With RPBE//rev-vdW-DF2, we obtain for adsorbed HCOOH → adsorbed COOH + adsorbed H on Rh(111) bearing 2.5 Me-amd ligands per nm² (1.57 nm² cell, Me-amd: N,N'-dimethylacetamidinate) (remark: the barrier may be too high, as the path starts above the reactants' lowest state) an activation barrier from the adsorbed reactant of 0.90 eV and a reverse activation barrier from the separately adsorbed products of 1.08 eV.
Calculations on the reaction Sc* + 3 F* + 2 NH3(g) → Sc vacancy + ScF(NH2)2(g) + 2 HF(g) at a top Sc atom (originally bonded to 5 F) on (100) ScF₃ at the fivefold site (1.62 nm² cell) with r2SCAN+rVV10 (remark: this method missed its lab check on which materials etch; includes a rearrangement of the surface; the vacancy's form may be peculiar to r2SCAN+rVV10) yield an overall reaction energy per atom removed of 8.10 eV.
Calculations on an O atom (bonded to 3 Ga; 3.97 Å from the defect) (the higher in coupling of 2 such) at interstitial H (charge -1; as a hydroxyl; nearest metals Ga at 2.4 Å, Ga at 2.6 Å, Ga at 2.6 Å, Ga at 2.7 Å and Ga at 2.8 Å) in amorphous Ga2O3 with HSE06 on r2SCAN geometries (remark: such values missed their lab check; a learned potential made the glass; metals trap two of the electrons; includes a lasting rearrangement of the glass) yield a quadrupole coupling C_Q of ¹⁷O of 5.14 MHz.
Calculations on the band of the antisymmetric N-C stretch of CH3 bonded to N (mixed with the rock of CH3 bonded to N; 2 modes per cell) at the reacting site after the step O-SiMe3* + Sn(NMe2)4 → O-Sn(NMe2)3* + SiMe3(NMe2) (earlier: SiMe3(NMe2) binds at O-H and loses NMe2 as HNMe2) on α-cristobalite SiO₂(101) surface with 4.9 single silanol groups per nm² (1.6 nm² cell) with r2SCAN+rVV10 (remark: not checked against measurements; the product may have lower forms) yield an infrared intensity (per cell, field normal to the surface) of 58 km/mol.
With RPBE//rev-vdW-DF2, we obtain for Al(N(CH3)2)Cp adsorbed on Al/Ru-terminated RuAl(110) (remark: the same calculation in rev-vdW-DF2 missed its lab check; an adsorbate's ring lies on the surface, and has nearly left its metal; some starts fell apart, so it may be short-lived) a formation energy (against Al(s), CH4(g), NH3(g) and H2(g)) of 7.55 eV.
With binary-encounter-Bethe (BEB) theory on G0W0 levels//ωB97X-D3(BJ), we obtain for gaseous GeClI2 (name: chlorodiiodogermyl radical) (remark: this method missed its lab check) a peak total electron-impact ionization cross section of 18.0 Å².
Calculations on As on N's site next to Fe on Ga's site in wurtzite GaN [P63mc] (charge 0, spin 5/2, about C3v symmetry, nucleus: Ga with 4 N at 1.93 to 1.97 Å, 2.89 Å from the atom with the most spin, mean of 3 alike) with HSE06 hybrid DFT (remark: the isotropic part lacks core polarization) yield an isotropic ⁶⁹Ga hyperfine coupling a of 5.80 MHz and an axial ⁶⁹Ga hyperfine coupling b (A∥ = a + 2b) of 0.79 MHz.
Calculations on C54-type TiSi₂(001), clean and reconstructed, after F adsorption at 15.3 nm⁻² (1.57 nm² cell) with RPBE//r2SCAN+rVV10 (remark: a rebuilt layer, which a real surface needn't reach) yield a work function of 5.33 eV and a change in work function from the unmodified surface of 1.03 eV.
Calculations on polar orthorhombic HfO₂ with Ce substituting for 12.5% of the cations ((111) film at +2% biaxial strain, one quasi-random Hf28Ce4O64 cell, uniform polarization reversal with oxygen crossing the cation planes, through Pbcm) with DFT-LDA (remark: the same calculation in r2SCAN+rVV10 missed its lab check; real films switch at far lower fields) yield an intrinsic coercive field from the path's steepest slope (forward) of 18.3 MV/cm and an intrinsic coercive field from the path's steepest slope (backward) of 18.4 MV/cm.
With r2SCAN with HSE06 band edges, we obtain for La on Zr's site in ZrO2 [P42/nmc] (in the growth that favours it most, with chemical potentials relative to the elements of -8.09 eV for La and -8.96 eV for Zr) (remark: not checked against measurements) a formation energy with Fermi level at valence band top (charge +1) of 1.02 eV.
With RPBE//rev-vdW-DF2, we obtain for CH₃C(CH₃)CH₃ adsorbed on (112)-oriented, Si-terminated tetragonal WSi₂ after predeposition of 14.5 Si atoms per nm² (1.24 nm² cell) (remark: the same calculation in rev-vdW-DF2 missed its lab check on clean surfaces; the surface itself rearranges; the layer rearranges into a lower form than its reference; an adsorbed state may be short-lived; the search may have missed a lower arrangement of the layer) a formation energy (against CH4(g) and H2(g)) of 2.34 eV and a change in adsorption energy from the clean surface (positive if weaker) of -0.18 eV.
Calculations on Al substituting for Hf near the a-HfO₂/a-InGaZn₄O₇ interface (1.0 Å into the amorphous HfO2 from interface 1, at a site bonded to 5 O) with HSE06 hybrid DFT (remark: one site in one model; a metastable level; involves a charge at which the stack's own anions bond to each other; not converged with the cell's size; this method missed its lab check) yield a transition level above valence band of amorphous InGaZn4O7 (+1/0) of 1.78 eV, a transition level below conduction band of amorphous InGaZn4O7 (+1/0) of 0.69 eV, a transition level above valence band of amorphous HfO2 (+1/0) of 1.51 eV and a transition level below conduction band of amorphous HfO2 (+1/0) of 4.04 eV.
With PBEsol on r2SCAN geometries, we obtain for a lattice Si atom given an initial recoil energy in Si₃N₄ (β-Si3N4 structure, bonded to 4 N, 182-atom cell at 0 K, kicked about 3° off [0001], 31° from pointing at a bonded neighbour, on a line that passes 0.1 Å from the Si atom 2.9 Å ahead, one trajectory after a recoil of 106 eV) (remark: not checked against measurements) an energy stored in the relaxed damage of 17.21 eV.
With r2SCAN meta-GGA, we obtain for an O atom (bonded to 2 In and 2 Zn; 3.50 Å from the defect) at interstitial H (charge +1; as a hydroxyl; nearest metals In at 2.5 Å, In at 2.5 Å, In at 2.6 Å, In at 2.7 Å and In at 3.5 Å) in a-InZnO (In:Zn = 1:2) (remark: such values missed their lab check; a learned potential made the glass; includes a lasting rearrangement of the glass) a quadrupole coupling C_Q of ¹⁷O of 1.16 MHz and a field-gradient asymmetry η of 0.88.
Calculations on the fifth transition state in the aqueous cleavage of the Si-Ge bond of SiF3-Ge(SiH3)3 (a cluster model of SiGe) by OH⁻ (3 further explicit waters, etchant at 1 mol/L, associative path; at this point: H transfer) with B3LYP-D4/C-PCM yield a Si-Ge distance (bond to the leaving group) of 4.816 Å and a magnitude of the imaginary frequency of 1200 cm-1.
Calculations on the reaction CH3OH* → CH3* + OH* on Ir(111) precovered with 2.9 CH2CHCH2 per nm² (1.03 nm² cell) with harmonic transition-state theory on RPBE//rev-vdW-DF2 (remark: the program warned about an electronic state; a lower path, on which other bonds change too, may exist; the reactant is unbound in this method, so this means little) yield a log10 of the forward rate constant in s⁻¹ (200 °C) of -13.0, a log10 of the forward rate constant in s⁻¹ (300 °C) of -8.6 and a log10 of the forward rate constant in s⁻¹ (400 °C) of -5.4.